Simulation summary

interstitial nitrogen just below the copper (110) surface, 1.8 N nm⁻², minimum-energy subsurface site no deeper than 2.15 Å
functional: rev-vdW-DF2
remark: a host atom moved far off its site
perpendicular height of nitrogen measured from the outermost atoms of the clean surface: -0.38 Å
nearest N–Cu separation: 1.87 Å
Bader net atomic charge Q(N): -1.02 e

single Hf adatom at a square-microfacet (A-type) step on the Re(0001) surface
functional: PBEsol
energy at the lower step edge relative to the terrace: -1.185 eV